At the SevenNet-0 (machine-learned potential) level, D019 V3Sn [P63/mmc, hexagonal] shows an energy of formation of -0.03 eV per atom. In experiments on V3Sn (cubic, Pm-3n), the formation enthalpy is -66.9 kJ/mol, or -0.173 eV/atom (298 K).
According to DFT-LDA, trigonal Ga8Se5S3 [P3m1, trigonal] (remark: doubtful: it includes the strain energy of another functional's geometry) has an energy of formation of -0.60 eV per atom.